We ran PBEsol on HSE06 geometries on interstitial H (charge -1; 5.2 Å into the GaN from the interface at the Ga face (0001) of GaN; nearest its centre are H at 0.0 Å, Ga at 1.8 Å and Ga at 1.8 Å) in a stack of GaN with SiO2 films on its polar faces (remark: atoms' shifts narrowly missed their lab check; one small model of the interface) and found that its initial-state contribution to the defect-induced Ga 2p binding-energy shift ΔEB, averaged over 2 atoms at a distance of 1.8 Å from the defect center is -0.65 eV, its defect-induced Ga 2p BE shift in the initial-state approximation (one atom, 1.9 Å from the defect center) is -0.62 eV, its initial-state contribution to the defect-induced N 1s binding-energy shift ΔEB, averaged over 3 atoms at a distance of 2.3 Å from the defect center is -0.51 eV, its initial-state contribution to the defect-induced N 1s binding-energy shift ΔEB, averaged over 3 atoms at a distance of 2.4 Å from the defect center is -0.72 eV, its initial-state contribution to the defect-induced Ga 2p binding-energy shift ΔEB, averaged over 2 atoms at a distance of 2.6 Å from the defect center is -0.34 eV and its defect-induced Ga 2p BE shift in the initial-state approximation (one atom, 2.7 Å from the defect center) is -0.35 eV. We ran optB88-vdW//rev-vdW-DF2 on acac adsorbed on Ir(211) (acac: acetylacetonate) (remark: the same calculation in rev-vdW-DF2 missed its lab check) and found that its formation energy relative to CH4(g), H2O(g) and H2(g) is 3.09 eV. When Li at the Hf position in baddeleyite-type HfO2 (N↑ − N↓ equivalent to 0 μB at q = -1 and 1 μB at q = -2, higher-lying local minimum at q = -2) is calculated with DFT-HSE06 (remark: one charge is never the lowest (negative U); the carrier changes its orbital on the way; one vibration describes it poorly; from an extrapolated curve; such barriers missed their lab check, and real ones can be far lower), the electron capture barrier Eb (classical, CCD, initial charge state q = -1) is 0.03 eV and the Marcus barrier height for electron trapping at the defect with charge -1 is 0.00 eV. We ran r2SCAN+rVV10 with HSE06 band edges on Ti on Mo's site in 2H-MoSe2 (space group P63/mmc) (with the pure elements as reservoirs) (remark: not checked against measurements) and found that its defect formation energy at mid-gap is -0.93 eV and its ground-state defect charge for EF − EV = Eg/2 is -1 e. We ran HSE06 ΔSCF on r2SCAN geometries on Bi on Si's site next to interstitial N in diamond cubic Si (space group Fd-3m) (charge 0, atom: Si with 1 N at 1.77 Å, 3 Si at 2.28 to 2.34 Å and 1 Bi at 2.83 Å, 1.8 Å from the defect) (remark: such values missed their lab check; one k-point can split like atoms by about 0.3 eV; the frozen core may make Si's shifts 10 to 20% too large) and found that its ΔEB(Si 2p) relative to the perfect crystal is 0.39 eV. When the reaction O-H* + TiCl4 → O-TiCl3* + HCl (first ligand exchange) on hydroxylated (001) surface of anatase TiO2, bearing 4.7 terminal OH groups per square nanometre (1.28 nm² surface cell) is calculated with r2SCAN+rVV10 (remark: not checked against measurements), the energy of reaction from isolated reactants to isolated products, at the best site identified is -0.48 eV. We ran transition-state theory on ωB97M-V//r2SCAN+rVV10 on the reaction Mo(CO)6 → Mo(CO)5* + CO at a full inhibitor layer of 1,3-dimethylimidazol-2-ylidene (bound by IMe + H* → C5H9N2*; 0.7 per nm²) on amorphous SiO2 with 4.1 OH per nm² (1.45 nm² cell, gas at 10 Pa) (remark: not checked against measurements; one patch of a glass that a learned potential made; the slab has a lower form; with estimated vibrations) and found that its Arrhenius activation energy for desorption of the gaseous product at 250 °C is 0.12 eV and its log10 of the desorption rate constant of the gaseous product in s⁻¹ at 250 °C is 12.4. When the gas-phase reaction Sn(OEt)2 → SnH(OEt) + MeCHO is calculated with PBE0-D3(BJ) (remark: not checked against measurements), the ΔrH(298 K) is 153.9 kJ/mol and the ΔS of reaction at T = 298 K and p = 1 bar is 173 J/(mol K). When an unsupported (110) nanosheet of 10 cation layers taken from cubic rock-salt MgO (Fm-3m) (2×2 supercell, 3 H2O adsorbed on each surface per 50 Å² cell) is calculated with PBEsol on r2SCAN+rVV10 geometries (remark: not checked against measurements), the energy relative to the bulk rock salt (Fm-3m) phase and free H2O at 0 K is 38.6 meV per cation. When one Cl atom on free-standing monolayer h-BN with a divacancy is calculated with HSE06-D3(BJ) on r2SCAN+rVV10 geometries (remark: barely checked against measurements), the energy required to remove the atom from its most stable site to the free-atom state is 4.50 eV, the energy relative to ½ Cl2 (at its deepest site) is -3.19 eV and the energy relative to an adatom on the pristine sheet (at its deepest site) is -4.00 eV. We ran DFT-r2SCAN on cobalt solute at the Σ5 (310)[001] coincidence-site-lattice symmetric tilt boundary in bcc niobium (preferred segregation site, areal solute density 1/0.86 nm⁻²) (remark: the two sides sheared, so it depends on the coverage) and found that its nearest Nb neighbour distance from the Co solute is 2.44 angstrom, its atoms-in-molecules (AIM) charge of the Co solute atom is -1.30 e, its on-site moment of the Co solute by Hirshfeld population analysis is 0.00 μ_B and its V_Vor(Co solute) is 14.4 Å3. We ran HSE06 + one-dimensional multiphonon theory on Ni at the Ga position in β-Ga2O3 (Ga site with O coordination number 6 and average bond distance 2.00 Å, supercell moment 0 μB for charge +1, 1 μB for charge 0) (remark: from an extrapolated curve; other routes probably dominate; such values missed their lab check badly, and real capture can be far faster) and found that its σn(T = 300 K) for direct multiphonon capture of an electron at a defect of charge +1 is 1.1e-24 cm², its σn(T = 450 K) for direct multiphonon capture of an electron at a defect of charge +1 is 1.3e-23 cm² and its electron trapping coefficient at room temperature via direct multiphonon emission, trap charge state +1 prior to capture is 2.5e-17 cm³/s. We ran r2SCAN+rVV10 on a C atom (in C7H9Ru; bonded to H, 2 C and Ru; one of 4 alike) of the adsorbed product of the step O-H* + Ru(EtCp)2 → O-Ru(EtCp)* + EtCpH on hydroxylated α-Al2O3(0001), with 15.3 bridging OH per nm² (coverage 0.73 per nm²) (remark: the product may have lower forms) and found that its length of the C–H bond is 1.08 angstrom, its C-C bond distance is 1.44 angstrom, its length of the C–Ru bond is 2.09 angstrom and its height relative to the topmost heavy atom of the surface before adsorption is 3.1 angstrom. When YNi2Ge2 (space group I4/mmm) is calculated with PBEsol + Boltzmann transport (remark: the same calculation in r2SCAN missed its lab check), the a-axis electron mean free path at 295 K, ρλ/ρph is 4.19 nm, the electron mean free path λ along c at 295 K, from the ρλ product and the phonon-limited resistivity is 5.88 nm, the current-weighted electron mean free path along the a axis at 295 K is 5.55 nm and the current-weighted average electronic mean free path in the c direction at 295 K is 6.70 nm. When Hf at the Sn position in Zn2SnO4 (space group P4122) is calculated with DFT-HSE06 (remark: this charge state isn't settled), the r_min(Hf–O), charge state q = +2 is 2.00 angstrom, the off-center displacement of Hf (charge state +2) is 0.28 angstrom, the r_min(Hf–O), charge state q = 0 is 2.02 angstrom and the off-center displacement of Hf (charge state 0) is 0.07 angstrom. We ran harmonic transition-state theory on optB88-vdW//rev-vdW-DF2 on the surface reaction AlH3Cl* + RuCl3* ⟶ RuHCl3* + AlH2Cl* on the Al-terminated RuAl(100) slab (remark: the same calculation in rev-vdW-DF2 missed its lab check on barriers; the barrier may be far too high, as the path may not begin at the reactant's lowest pose; no saddle was found on the path) and found that its log10 of the reverse rate constant in s⁻¹ at 300 °C, per site at unit coverages is 5.7. When the intermediate in the aqueous cleavage of the Si-N bond of Si(OH)3-NHSiH3 (a cluster model of silicon nitride) by H2F3⁻ (3 further explicit waters, etchant at 1 mol/L, associative path; at this point: adduct) is calculated with ωB97M-V/SMD//B3LYP-D4, the WBI of the Si–N bond to the leaving group is 0.41, the IAO atomic charge at the Si centre is 1.89 e, the IAO charge q(N) of the leaving atom is -0.95 e and the Wiberg index of the Si–F bond just formed is 0.51. We ran r2SCAN-D4//ωB97X-D3(BJ) on the gas-phase dissociative ionization e⁻ + Ti(MeCp)I3 → TiI3⁺ + MeCp + 2 e⁻ (remark: not checked against measurements) and found that its thermochemical onset at 0 K is 11.30 eV. When the gas-phase dissociative ionization e⁻ + N2 → N⁺ + N + 2 e⁻ (parent molecule: nitrogen) is calculated with ωB97M-V//ωB97X-D3(BJ), the thermochemical onset at 0 K is 24.34 eV. When an intermediate in the gas-phase formation of ScHCl2 and BH2Cl from ScCl3 and BH3 via ligand exchange (singlet state, after bond formation but before bond cleavage) is calculated with ωB97X-D3(BJ), the ΔS(298 K, 1 bar) relative to separated reactants is -142.4 J/(mol K), the length of the additional Sc-B bond between the two reactants is 2.35 angstrom, the Mayer bond order of the additional Sc–B bond between the two reactants is 0.34, the length of the additional Sc-H bond between the two reactants is 2.16 angstrom, the Mayer bond order of the additional Sc–H bond between the two reactants is 0.20 and the total Hirshfeld charge of the reactant 1 fragment is 0.12 e. When the reaction [C4H8O]* + Mo(CO)6 → [C4H8O]Mo(CO)5* + CO at a full inhibitor layer of butanal (bound by butanal → C4H8O*; 0.9 per nm²) on a-Si3N4 with 4.3 NH2/nm² and 4.3 NH/nm² (1.16 nm² supercell) is calculated with ωB97M-V//r2SCAN+rVV10 (remark: not checked against measurements; its edge-sharing tetrahedra may be unusually reactive; one patch of a glass that a learned potential made; the slab has a lower form), the reaction energy with the products still adsorbed, referenced to the separated reactants is 1.28 eV. When heavily In-doped Si3Ge (P-4m2) with 2.08% substitution on the Si sublattice (7.5×10²⁰ cm⁻³) (ordered alloy, periodic array of neutral dopants, site beside 2 Si and 2 Ge, at the undoped r2SCAN lattice, site symmetry mm2, no spin-orbit coupling) is calculated with LAK on r2SCAN geometries (remark: not checked against measurements; another form is close in energy, and other methods may prefer it), the spectral weight of the unfolded band at the Fermi surface is 68 %, the In-projected weight of the band at EF is 9.7 % and the percentage contribution of the replaced atom to the undoped band at the Fermi level is 1.4 %. We ran transition-state theory on optB88-vdW//r2SCAN+rVV10 on tricarbonyl(2,3-dimethylbutadiene)ruthenium adsorbed on a full inhibitor layer of butylphosphonic acid (bound by BuPO3H2 → PC4H10O3* + ½ H2; 5.7 per nm²) on clean ruthenium (0001) surface (surface cell area 1.57 nm², p = 10 Pa) (remark: not checked against measurements; the reference layer relaxed to a lower form; with estimated vibrations) and found that its log10 of the equilibrium fractional coverage of the molecular (non-dissociated) precursor state at 250 °C, ignoring its reactions is -7.8. When the (111) generalized stacking fault at the midpoint of the 1/6[11-2] shear in an fcc Au0.75Pd0.25 random solid solution (segregation-free) is calculated with DFT-r2SCAN (remark: rough), the rigid-body expansion along the fault-plane normal is 0.09 angstrom. When an In atom (bonded to 5 O at 2.08 to 2.21 Å) in amorphous mixed oxide of indium, gallium and zinc in the atomic proportions 1:1:2 (defect-free, melt-quenched sample 2) is calculated with r2SCAN with semicore states (remark: such values missed their lab check, which had only other elements; a learned potential made the glass), the QCC C_Q for In-115 is -120 MHz. When the reaction Ca* + F* + Hhfac(g) → Ca(hfac)* + HF(g) at a top Ca atom (originally bonded to 7 F) on CaF2(111) (1.52 nm² cell) is calculated with r2SCAN+rVV10 (remark: not checked against measurements), the reaction energy of ligand uptake is 0.07 eV. We ran rev-vdW-DF2 with spin-orbit coupling on 2L PtS2 with antiparallel AbC-AcB stacking order (compressive normal stress of 8 GPa across the layers, letters run bottom to top, capital letters denote anions) (remark: not checked against measurements) and found that its atom-averaged electrostatic potential of the upper layer minus that of the lower layer is 167.8 mV. We ran rev-vdW-DF2 on CH3CH2CH2CH2 adsorbed on Si-terminated ZrSi2(021) (axes c < a < b) (remark: this method missed its lab check) and found that its formation energy ΔEf with respect to gaseous CH4 and H2 is 1.38 eV. When the oxidation of the Si-Si linkage in Si(SiH3)(OH)F-SiH3 (a molecular model of silicon) in aqueous media with H2O2 as the oxidant (reactants plus 3 explicit H2O, etchant conc. 1 M, multistep oxidative route) is calculated with DLPNO-CCSD(T)/CBS//B3LYP-D4 plus ωB97M-V/SMD solvation (remark: this method missed its lab check), the G(reactant complex) − G(separated reactants) at 25 °C is 25.2 kJ/mol, the ΔG of the adduct intermediate with respect to the separate reactants at 25 °C is 66.2 kJ/mol, the relative Gibbs energy of TS2 at 25 °C (forming Si-O, breaking Si-Si and O-O, transferring H, separated reactants = 0) is 90.9 kJ/mol and the G(product complex) − G(separated reactants) at 25 °C is -535.3 kJ/mol. When an O atom (bonded to 1 In and 3 Zn; to 1 In and 2 Zn without the defect; 2.73 Å from the defect) at interstitial H (charge -1; as H on metal; nearest metals In at 1.8 Å, Ga at 2.7 Å, Ga at 2.7 Å, Zn at 2.8 Å and Zn at 2.9 Å) in amorphous mixed oxide of indium, gallium and zinc in the atomic proportions 1:3:2 is calculated with DFT-r2SCAN (remark: not checked against measurements; a learned potential made the glass; usually not the lowest form at this charge; without the cell's charged background, about 0.2 eV higher per unit of positive charge; with the core hole its sign may differ), the initial-state O 1s core-level binding energy shift relative to the O average in the defect-free film is -0.13 eV and the ΔEB(O 1s, initial state) with respect to the same site in the defect-free cell is -0.22 eV. When a Zn atom (bonded to 4 O; 3.31 Å from the defect) at an O vacancy holding two H (charge 0; as two H on metals; the missing O was bonded to 3 In and 1 Ga; nearest metals Ga at 1.9 Å, In at 2.3 Å, In at 2.6 Å, In at 2.6 Å and Ga at 3.3 Å) in amorphous In-Ga-Zn oxide (In:Ga:Zn = 2:1:2) is calculated with HSE06 on r2SCAN geometries (remark: such values missed their lab check; a learned potential made the glass; the sign means little, as η is near 1), the electric quadrupole interaction constant C_Q(⁶⁷Zn) is -18.9 MHz. We ran RPBE on NiSi (space group Pnma) (MnP-type structure, axes b < a < c, in compression along [010], other stresses relaxed) (remark: not well converged with the k-mesh, so an early peak may not be real) and found that its compressive true stress σ_true at 0.8% compressive strain is 0.58 GPa, its compressive true stress σ_true at 2% compressive strain is 1.41 GPa, its compressive true stress σ_true at 2.5% compressive strain is 1.72 GPa, its compressive true stress σ_true at 3% compressive strain is 1.86 GPa, its compressive true stress σ_true at 3.2% compressive strain is 1.87 GPa and its compressive true stress σ_true at 3.5% compressive strain is 1.81 GPa.